DFT results

amorphous Ga-Zn-O with Ga:Zn = 5:1, Zn atom (bonded to 4 O; to 5 O without the defect; 2.11 Å from the defect) at an O vacancy (charge +2; the missing O was bonded to 2 Ga and 1 Zn; nearest metals Zn at 2.1 Å, Ga at 2.4 Å, Ga at 2.6 Å, Ga at 2.9 Å and Ga at 3.2 Å) | HSE06 on r²SCAN geometries (remark: such values missed their lab check; a learned potential made the glass) | quadrupole coupling C_Q of ⁶⁷Zn: 25.4 MHz
amorphous In-Zn oxide (In:Zn = 1:5), Zn atom (bonded to 4 O at 1.96 to 2.07 Å), defect-free, quenched sample 3 | r2SCAN meta-GGA (remark: such values missed their lab check; a learned potential made the glass) | quadrupole coupling C_Q of ⁶⁷Zn: 27.0 MHz | field-gradient asymmetry η: 0.25
amorphous In-Zn oxide (In:Zn = 1:2), Zn atom (bonded to 4 O; 3.50 Å from the defect) at interstitial H (charge +1; as a hydroxyl; nearest metals Zn at 2.4 Å, Zn at 2.5 Å, In at 2.7 Å, In at 2.7 Å and Zn at 3.0 Å) | HSE06 on r²SCAN geometries (remark: such values missed their lab check; a learned potential made the glass) | quadrupole coupling C_Q of ⁶⁷Zn: -20.9 MHz
a-In–Ga–Zn–O with cation ratio In:Ga:Zn = 1:1:4, Zn atom (bonded to 4 O at 1.93 to 2.13 Å), pristine structure from quench run 6 | r2SCAN meta-GGA (remark: such values missed their lab check; a learned potential made the glass) | quadrupole coupling C_Q of ⁶⁷Zn: 28.8 MHz | field-gradient asymmetry η: 0.26
amorphous In-Zn-O with In:Zn = 5:1, Zn atom (bonded to 5 O; 2.56 Å from the defect) at interstitial H (charge -1; as a hydroxyl; nearest metals Zn at 2.3 Å, Zn at 2.6 Å, In at 2.7 Å, In at 2.7 Å and In at 3.0 Å) | r2SCAN meta-GGA (remark: such values missed their lab check; a learned potential made the glass; it may ionize in a larger cell; metals trap two of the electrons, and in HSE06 such forms are almost never as stable as charge +1; includes a lasting rearrangement of the glass) | quadrupole coupling C_Q of ⁶⁷Zn: 24.6 MHz | field-gradient asymmetry η: 0.11
amorphous Ga-Zn-O with Ga:Zn = 1:5, Zn atom (bonded to 4 O at 1.96 to 2.01 Å), pristine structure from quench run 3 | r2SCAN meta-GGA (remark: such values missed their lab check; a learned potential made the glass; the sign means little, as η is near 1) | quadrupole coupling C_Q of ⁶⁷Zn: 7.7 MHz | field-gradient asymmetry η: 0.94
amorphous In-Zn-O with In:Zn = 1:1, Zn atom (bonded to 3 O; 3.78 Å from the defect) at an O vacancy (charge 0; the missing O was bonded to 1 In and 2 Zn; nearest metals Zn at 1.7 Å, In at 1.8 Å, Zn at 2.3 Å, Zn at 3.4 Å and Zn at 3.5 Å) | r2SCAN meta-GGA (remark: such values missed their lab check; a learned potential made the glass; the structure isn't a minimum in HSE06) | quadrupole coupling C_Q of ⁶⁷Zn: 47.6 MHz | field-gradient asymmetry η: 0.23
a-In–Ga–Zn–O with cation ratio In:Ga:Zn = 2:1:3, Zn atom (bonded to 4 O; 2.86 Å from the defect) at an O vacancy holding two H (charge +2; as one H on metal and a hydroxyl; the missing O was bonded to 4 In; nearest metals In at 2.2 Å, In at 2.2 Å, In at 2.5 Å, Zn at 3.0 Å and In at 3.1 Å) | LAK on r²SCAN geometries (remark: such values missed their lab check; a learned potential made the glass; includes a lasting rearrangement of the glass) | quadrupole coupling C_Q of ⁶⁷Zn: 24.6 MHz
a-In–Ga–Zn–O with cation ratio In:Ga:Zn = 3:2:1, Zn atom (bonded to 4 O at 1.94 to 2.08 Å), pristine structure from quench run 5 | r2SCAN meta-GGA (remark: such values missed their lab check; a learned potential made the glass) | quadrupole coupling C_Q of ⁶⁷Zn: 21.6 MHz | field-gradient asymmetry η: 0.41
amorphous In-Zn-O with In:Zn = 2:1, Zn atom (bonded to 3 O; to 4 O without the defect; 2.75 Å from the defect) at interstitial H (charge -1; as a hydroxyl; nearest metals In at 2.4 Å, In at 2.6 Å, Zn at 2.7 Å, Zn at 2.7 Å and In at 2.8 Å) | LAK on r²SCAN geometries (remark: such values missed their lab check; a learned potential made the glass; it may ionize in a larger cell; metals trap two of the electrons, and in HSE06 such forms are almost never as stable as charge +1) | quadrupole coupling C_Q of ⁶⁷Zn: 31.9 MHz
amorphous In-Zn-O with In:Zn = 1:3, Zn atom (bonded to 4 O; 3.99 Å from the defect) (the higher in coupling of 2 such) at an O vacancy with one H 3.9 Å away (charge -1; as H on metal; the missing O was bonded to 1 In and 3 Zn; the metals nearest to the vacant site are Zn at 1.5 Å, Zn at 1.7 Å, Zn at 1.8 Å, Zn at 2.6 Å and Zn at 2.9 Å) | HSE06 on r²SCAN geometries (remark: such values missed their lab check; a learned potential made the glass; metals trap two of the electrons, and in HSE06 such forms are almost never as stable as charge +1) | quadrupole coupling C_Q of ⁶⁷Zn: -19.4 MHz
amorphous Ga-Zn-O with Ga:Zn = 2:1, Zn atom (bonded to 4 O; 2.72 Å from the defect) at interstitial H (charge +1; as a hydroxyl; nearest metals Zn at 2.4 Å, Zn at 2.5 Å, Ga at 2.6 Å, Zn at 2.7 Å and Ga at 3.0 Å) | LAK on r²SCAN geometries (remark: such values missed their lab check; a learned potential made the glass; includes a lasting rearrangement of the glass) | quadrupole coupling C_Q of ⁶⁷Zn: -26.2 MHz
a-In–Ga–Zn–O with cation ratio In:Ga:Zn = 1:1:2, Zn atom (bonded to 4 O; to 5 O without the defect; 2.65 Å from the defect) at an O vacancy holding one H (charge -1; as H on metal; the missing O was bonded to 2 In and 2 Zn; nearest metals Zn at 1.9 Å, In at 2.1 Å, Zn at 2.7 Å, In at 3.0 Å and Ga at 3.2 Å) | LAK on r²SCAN geometries (remark: such values missed their lab check; a learned potential made the glass; metals trap two of the electrons, and in HSE06 such forms are almost never as stable as charge +1) | quadrupole coupling C_Q of ⁶⁷Zn: 19.3 MHz
amorphous Ga-Zn-O with Ga:Zn = 1:1, Zn atom (bonded to 4 O; 3.70 Å from the defect) at an O vacancy with one H 2.8 Å away (charge -1; as H on metal; the missing O was bonded to 2 Ga and 1 Zn; the metals nearest to the vacant site are Ga at 1.5 Å, Zn at 1.9 Å, Ga at 2.1 Å, Zn at 3.3 Å and Ga at 3.4 Å) | HSE06 on r²SCAN geometries (remark: such values missed their lab check; a learned potential made the glass; metals trap two of the electrons) | quadrupole coupling C_Q of ⁶⁷Zn: 24.4 MHz
a-In–Ga–Zn–O with cation ratio In:Ga:Zn = 1:3:6, Zn atom (bonded to 4 O at 1.96 to 2.02 Å), pristine structure from quench run 5 | r2SCAN meta-GGA (remark: such values missed their lab check; a learned potential made the glass) | quadrupole coupling C_Q of ⁶⁷Zn: 5.8 MHz | field-gradient asymmetry η: 0.35
amorphous In-Ga-Zn oxide (In:Ga:Zn = 5:1:6), Zn atom (bonded to 4 O; 3.32 Å from the defect) at an O vacancy (charge 0; the missing O was bonded to 2 In and 2 Zn; nearest metals In at 1.6 Å, In at 1.9 Å, Zn at 2.3 Å, Zn at 2.7 Å and Zn at 2.9 Å) | LAK on r²SCAN geometries (remark: such values missed their lab check; a learned potential made the glass) | quadrupole coupling C_Q of ⁶⁷Zn: -19.1 MHz